First-principles data

We ran r²SCAN on the 11 O atoms (those within 4 Å of the defect) at interstitial H (charge -1; as H on metal; nearest metals Zn at 1.6 Å, Zn at 1.7 Å, Ga at 2.7 Å, Zn at 3.0 Å and Ga at 3.5 Å) in amorphous Ga-Zn mixed oxide with a molar Ga-to-Zn ratio of 1:2 (remark: not checked against measurements; a learned potential made the glass; usually not the lowest form at this charge; includes a lasting rearrangement of the glass; without the cell's charged background, about 0.2 eV higher per unit of positive charge) and found that its initial-state contribution to the mean oxygen 1s binding-energy shift from the same atoms in the absence of the defect is -0.13 eV.

We ran r²SCAN on the 12 non-hydroxyl O atoms (those within 4 Å of the defect) at interstitial H (charge -1; as a hydroxyl; nearest metals In at 2.6 Å, In at 2.7 Å, In at 2.8 Å, Zn at 3.2 Å and In at 3.2 Å) in amorphous oxide with a metal composition of In:Ga:Zn = 4:1:1 (remark: not checked against measurements; a learned potential made the glass; it may ionize in a larger cell; metals trap two of the electrons, and in HSE06 such forms are almost never as stable as charge +1; without the cell's charged background, about 0.2 eV higher per unit of positive charge) and found that its initial-state contribution to the mean oxygen 1s binding-energy shift from the same atoms in the absence of the defect is -0.07 eV.